hexagonal NiRhTa (P6$_{3}$/mmc, no. 194)
functional: hybrid DFT (HSE06)
elastic constant C$_{44}$: 75.47 GPa
Poisson's ratio from the Hill-averaged bulk and shear moduli: 0.341
polycrystalline P-wave velocity: 5.326 km/s
v$_{t}$ (polycrystal): 2.617 km/s
elastic-constant Debye temperature T$_{D}$: 365.6 K

hexagonal Ti$_{3}$La (P-6m2, no. 187)
functional: SevenNet-l3i5 (machine-learned potential)
elastic constant C$_{44}$: 8.11 GPa
Poisson's ratio from the Hill-averaged bulk and shear moduli: 0.456

hexagonal NbKTe$_{2}$ (P6$_{3}$/mmc, no. 194)
functional: PET-OMat-S+D3(BJ) (machine-learned potential)
elastic constant C$_{44}$: 32.17 GPa
Poisson's ratio from the Hill-averaged bulk and shear moduli: 0.261
polycrystalline P-wave velocity: 3.902 km/s
v$_{t}$ (polycrystal): 2.219 km/s
elastic-constant Debye temperature T$_{D}$: 243.4 K

rhombohedral BiCa$_{2}$Cl (R-3m, no. 166)
functional: PET-MAD-S 1.6 (machine-learned potential)
elastic constant C$_{44}$: 17.80 GPa
Poisson's ratio from the Hill-averaged bulk and shear moduli: 0.281
polycrystalline P-wave velocity: 3.316 km/s
v$_{t}$ (polycrystal): 1.829 km/s
elastic-constant Debye temperature T$_{D}$: 193.3 K